Computed values

r2SCAN+rVV10 predicts that the (01-16) surface of GaSi2Se in P3m1 (remark: may be polar) has a surface energy per unit area of 1.18 J m⁻².